Computed values

magnesium telluride(10-10) surface (space group P6_3mc), film 4.0 angstroms in thickness by PBE => surface energy γ 0.3 J m-2
Hf2S3Se (space group P3m1) by PBE (remark: doubtful) => electronic density of states near the Fermi level (within about 0.4 eV) 0.191 states/eV per atom